Calculated properties

## CaLa3Pt2 (Pmc21)
r²SCAN results
magnetic moment per atom: 0.0 μ_B/atom

## Bi3SbS6 (P21/m), element: S, face: (0 1 0)
r2SCAN+rVV10 results
energy to create one sulfur vacancy on a crystal facet: 0.92 eV

## Ag2CdGeTe3Se (Cm), interstitial Li (Li_i)
the study of a defect (r2SCAN+rVV10, against HSE06's band edges) results
defect formation energy E_f (EF at midgap, most favorable chemical potentials): 0.69 eV
ΔEf of the interstitial (EF at mid-gap, μ of the pure element): -1.36 eV

## Ba8Rh7SbF40 (P-1)
r²SCAN results
formation energy from the elements: -2.9 eV/atom

## MgAg3In3 (R-3m)
r²SCAN results
magnetic moment per atom: 0.0 μ_B/atom

## YZr4N6 (Cmcm)
GGA-PBEsol results
magnetic moment per atom: 0.0 μ_B/atom

## spinel Dy2CdS4
r²SCAN results
formation energy from the elements: -2.0 eV/atom

## Sc3SeS3 (I4132)
r2SCAN+rVV10 results
elongation of the crystal's equilibrium form: 1
Wulff shape flatness: 1
average surface energy γ_avg of the Wulff particle: 0.739 J m-2
energy of formation for a particle 5 nanometres in size: -1.993 eV/atom

## KNb6S8 (P-3)
r²SCAN results
formation energy from the elements: -1.4 eV/atom

## Mg3FeO4 (C2/m)
r2SCAN+U+rVV10 results
G: 77 GPa
Young's modulus: 199 GPa

## Sr6Pb2O (P21/c)
r2SCAN+rVV10 results
formation energy from the elements: -1.1 eV/atom

## Sc7TaW12O48 (P1)
HSEsol results
formation energy from the elements: -2.6 eV/atom

## Dy2Cu12Ga5 (R-3m), (01-11) surface
r²SCAN results
surface energy γ: 1.4 J m-2

## ScAl7N8 (Cm)
GW (G0W0 from r2SCAN) results
computed VBM–CBM gap: 6.0 eV

## Pd4Au3Zn (P4/mmm)
r²SCAN results
ρ: 14.25 g/cm3
decomposition energy (negative if stable): 8 meV per atom
E_coh: 3.74 eV/atom
N(EF): 0.21 per eV per atom

## cesium ferrate(VI) (Pnma), (210) surface
r²SCAN results
surface energy γ: 0.2 J m-2

## Li2HgHfF8 (I-4), (110) surface
r²SCAN results
surface energy γ: 0.5 J m-2

## Mg11Cd4SnTe16 (I-42m), temperature: 300
PET-OMAD, anharmonic (SCPH), static frequency at 300 K, on a structure that the potential relaxed and DFT didn't results
lowest static optical phonon frequency at Γ (SCPH, ML potential, 300 K): 27 cm-1

## Li2TlBr5(11-1) slab (Cm)
r2SCAN+rVV10 results
surface energy γ: 0.1 J m-2

## Pb16Ti7GeO32 (Cm)
r2SCANh results
computed VBM–CBM gap: 3.6 eV

## HgCd2O3 (R-3m), Cu on Hg's site
r2SCAN, against HSE06's band edges results
acceptor ionization energy ΔEA from the valence band edge: 1.17 eV
energy separation between the deepest defect level and the nearest band edge: 0.14 eV

## ordered Mg0.5Hg0.5S (P-4m2)
a fit to the RPA's screening (on r2SCAN's bands) results
inverse screening radius: 1.20 Å⁻¹

## Ca7Sb3O2 (I4/mmm)
r²SCAN results
magnetic moment per atom: 0.0 μ_B/atom

## SnSe2 (P21/c)
HSE06 results
computed smallest direct band-gap energy Eg,dir: 2.33 eV
computed band-gap energy (incl. SOC): 2.24 eV
expt.: SnSe2 (CdI2 type (C6), P-3m1): smallest direct gap 1.62 eV (direct transition, optical absorption); SnSe2 (CdI2 type, P-3m1): band gap 1.03 eV (single crystal, 77 K, indirect, forbidden transitions, phonon energy ignored, optical absorption edge)